Simulation summary

FrCsTiCl6 (F-43m) by r2SCAN+D3(BJ) => static ε_r 5.8
KHg2InSe4 (I222), +4.5% shear strain between [100] and [010] by DFT (PBEsol) => static ε_r 11.0
BaSiN₂ (I4̄2d, #122), +2.4% (110) biaxial strain by r2SCAN meta-GGA => static ε_r 30.9
Sc₃GaAlN₅ (R3m, #160) by DFT (PBEsol) => static ε_r 12.1
Sr₂ZnO₂I₂ (C2/m, #12) by r2SCAN+D3(BJ)-ATM => static ε_r 10.8
Ca₃PBr₃ (Pm3̄m, #221) by r2SCAN meta-GGA => static ε_r 10.1
CsCl₃ (R3̄m, #166) by DFT (PBEsol) => static ε_r 8.9
MgPbCdO₂ICl (Cm, #8) by r2SCAN meta-GGA => static ε_r 14.1
pyrite-type PtN₂, under biaxial strain of +2.4% in the (001) plane, other dimensions fixed by DFT (PBEsol) (remark: doubtful) => static ε_r 23.8
MgCd2HgSe4 (I-42m) by DFT (PBEsol) (remark: doubtful) => static ε_r 12.4
Ga₃AlP₂As₂ (Fmm2, #42), +3.6% shear, axes [010] and [001] by DFT (PBEsol) (remark: doubtful) => static ε_r 13.2
Mg₃Zn₂S₃Se₂ (R3m, #160), uniaxially strained by -2.25% along [11̄00], zero transverse strain by DFT (PBEsol) => static ε_r 7.8
CaLuNO (Pmma, #51) by r2SCAN+D4 => static ε_r 15.2
BeZn₃SeTe₃ (Pmm2, #25) by r2SCAN meta-GGA => static ε_r 10.2
Mg₂HgZnTe₄ (Pmm2, #25) by DFT (PBEsol) (remark: doubtful) => static ε_r 11.7
Na₂La₄Ta₂S₁₁O (P1, #1) by DFT (PBEsol) => static ε_r 28.3